r2SCAN predicts that orthorhombic V6CrOsRu4 [Immm, #71] has a bulk modulus of 274 GPa.
r2SCAN predicts that the hexagonal Mg3Pd(11-20) surface [P6_3/mmc, #194] (9.2 Å thick film) has a work function of 3.87 eV.
PBEsol predicts that a copper-on-ruthenium substitution (CuRu) (next to 1 Hf and 7 Sc) in trigonal Sc2HfRu3 [P-3m1, #164] (site fraction 1/18) has a substitution energy of 0.06 eV.
SevenNet-0 (machine-learned potential) gives a zirconium-on-gallium substitution (ZrGa) (4-fold site) in orthorhombic Ca2Ga2O5 [Ima2, #46] (site fraction 1/8) a substitution energy of -2.04 eV.